Computed values

beta-Ga2O3, +1.2% biaxial strain parallel to (100); PBEsol; total (electronic + ionic) dielectric constant: 12.2; vs experiment: unstrained Ga2O3 (C2/m): static permittivity = 10 (approximate)
BaO2 [Cmcm], ε_[010] = -2.4%, uniaxial; PBEsol; total (electronic + ionic) dielectric constant: 8.5; vs experiment: unstrained BaO2 (C11, I4/mmm): static permittivity = 10.7 (at 2 MHz)
In3AlP3As [Amm2], +1.2% biaxial strain parallel to (010); PBEsol (remark: doubtful); total (electronic + ionic) dielectric constant: 14.0
GaAl4As5 [I-4m2]; PBEsol; total (electronic + ionic) dielectric constant: 12.3
Hg3Mg4Se7 [R3]; PBEsol (remark: doubtful); total (electronic + ionic) dielectric constant: 12.2
LiGe2H3O5 [P1]; PBEsol; total (electronic + ionic) dielectric constant: 9.5
RhSc2AlS6 [R-3]; r2SCAN (remark: doubtful); total (electronic + ionic) dielectric constant: 19.5
NaLi2BiI6 [R3]; r2SCAN; total (electronic + ionic) dielectric constant: 14.2
LiAgAl2S4 [I-4]; PBEsol; total (electronic + ionic) dielectric constant: 7.6
MgBe2Se3 [Cc]; r2SCAN; total (electronic + ionic) dielectric constant: 7.7
Ba3Be3AsP2H3 [R3]; r2SCAN; total (electronic + ionic) dielectric constant: 14.2
BaRaSe2 [P4/mmm], (1+1) SL; PBEsol; total (electronic + ionic) dielectric constant: 14.5
MgSeO4 [I-4], (001)-plane biaxial strain: +1.5%, cell clamped out of plane; PBEsol; total (electronic + ionic) dielectric constant: 3.7
Ba3Hf2SnO9 [P-3m1]; PBEsol (remark: doubtful: two programs disagree under PBEsol); total (electronic + ionic) dielectric constant: 31.4
wurtzite CdS [P63mc]; AM05 (remark: doubtful); total (electronic + ionic) dielectric constant: 9.6; vs experiment: static permittivity = 9.5 (single crystal, surface-wave substrate)
Ba4SiGeS4Se4 [Pm], ε = +1.5% along [010], all other strain components zero; PBEsol; total (electronic + ionic) dielectric constant: 13.3
Sr2CdMoO6 [I4/m]; r2SCAN+D3(BJ); total (electronic + ionic) dielectric constant: 33.2
SrInSnH [P3m1]; PBEsol (remark: doubtful); total (electronic + ionic) dielectric constant: 26.9
RbBa2TaO5 [Immm], -0.8% biaxial strain parallel to (010); PBEsol (remark: doubtful: two programs disagree under PBEsol); total (electronic + ionic) dielectric constant: 26.3
Sb2GeO5 [Cmc2_1]; PBEsol; total (electronic + ionic) dielectric constant: 34.2
BaPdSe2O6 [C2/c]; r2SCAN; total (electronic + ionic) dielectric constant: 7.8
B2CSe [I-42d], under 5 GPa; r2SCAN (remark: doubtful); total (electronic + ionic) dielectric constant: 9.7
KTaO3 [Pm-3m], +1.2% shear strain between [001] and [110]; PBEsol (remark: doubtful: two programs disagree under PBEsol); total (electronic + ionic) dielectric constant: 561.0; vs experiment: unstrained KTaO3 (cubic, Pm-3m): static permittivity = 243
Zn4SSe2Te [I-42m], ε_[001] = -3%, uniaxial; PBEsol (remark: doubtful); total (electronic + ionic) dielectric constant: 10.5
AgLiCdSiS4 [I-4]; PBEsol; total (electronic + ionic) dielectric constant: 8.8
CaPdF6 [Fm-3m]; PBEsol; total (electronic + ionic) dielectric constant: 4.7
PbZn3S4 [I-42m]; r2SCAN; total (electronic + ionic) dielectric constant: 10.4
Na3Ba2CaP2Bi [Amm2]; r2SCAN (remark: doubtful); total (electronic + ionic) dielectric constant: 23.8
BaSnO3 [R-3c]; r2SCAN; total (electronic + ionic) dielectric constant: 18.3; vs experiment: BaSnO3 (perovskite, Pm-3m): static permittivity = 18 (298 K)
KCaP [P4/nmm]; PBEsol; total (electronic + ionic) dielectric constant: 15.7
SrCuTeF [P4/nmm], ε_[100] = -2.4%, uniaxial; PBEsol; total (electronic + ionic) dielectric constant: 13.1
BeAg2SiTe4 [I-4]; PBEsol (remark: doubtful); total (electronic + ionic) dielectric constant: 12.4